- MgZnSe₂ (Pmn2₁): r²SCAN with spin–orbit coupling split-off energy Δso 0.36 eV, hole-band spin splitting 0.00 meV, valence-band spin-splitting coefficient α 0.06 eV Å, magnitude of the conduction-band spin splitting 0.00 meV
- ScHfZnIn (P4mm): DFT (r2SCAN) (ρλ)_max (worst transport axis) 38.5 ×10⁻¹⁶ Ω m², transport spin polarisation -27 %